{"compound": "(101) surface of α-cristobalite SiO2 with 4.9 Q³ silanols/nm²", "system": "band of the bend of OH bonded to Zr (mixed with the motion of the slab's own bonds; torsion of OH bonded to Si; one mode per cell) at the reacting site before the step Zr-O-H* + HfCl4 → Zr-O-HfCl3* + HCl (earlier: ZrCl4 binds at O-H and loses Cl as HCl, then H2O replaces the grafted group's Cl with OH, releasing HCl (three times)), 1.6 nm² surface cell", "method": "r²SCAN+rVV10", "remark": "less sure, as it couples to atoms that were held", "proportion of the band due to the named motion [%]": 41}
{"compound": "surface-hydroxylated α-Al2O3(0001) with bridge-bonded OH at an areal density of 15.3 nm⁻²", "system": "band of the bend of OH bonded to two Al (mixed with the rock of CH3 bonded to Si; the 3rd highest in wavenumber of 3 such; 5 modes per cell) at the reacting site before the step O-SiMe3* + Al2Me6 → O-Al2Me5* + SiMe4 (earlier: SiMe3(NMe2) binds at O-H and loses NMe2 as HNMe2), 1.4 nm² surface cell", "method": "r²SCAN+rVV10", "proportion of the band due to the named motion [%]": 57}